{"compound": "MnGeTeO₆", "space_group": "P2₁/c", "method": "r2SCAN+U+rVV10", "volume per atom [Å³/atom]": 11.1}